Computed values

PET-MAD-S 1.6 (machine-learned potential) gives Ta₂NbC₃ (space group R32, #155) an E_form of -0.32 eV per atom.

r2SCAN predicts that Cd₂Hg₂MgZnTe₆ (space group C2, #5) has an E_form of -0.51 eV per atom.

PBEsol gives GeSiN₂O (space group Cm, #8) (remark: doubtful: it includes the strain energy of another functional's geometry) an E_form of -1.16 eV per atom.

optB88-vdW predicts that ordered Sn₀.₅Ge₀.₅Se (space group R3m, #160) (remark: doubtful: it includes the strain energy of another functional's geometry) has an E_form of -0.39 eV per atom.

PBE predicts that Ti₃Co₃Si₂Ge (space group P6̄, #174) has an E_form of -0.73 eV per atom.

r2SCAN gives AlIn₃N₂P₂ (space group Cm, #8) (remark: doubtful: it includes the strain energy of another functional's geometry) an E_form of -0.31 eV per atom.

r2SCAN predicts that an isolated sheet of ordered AlTe₀.₅Se₀.₅ has an E_form of -0.63 eV per atom.

SevenNet-0 (machine-learned potential) predicts that a sheet of AlBCO (space group P3m1) (1 layer) (remark: doubtful: it includes the strain energy of another functional's geometry) has an E_form of -1.12 eV per atom.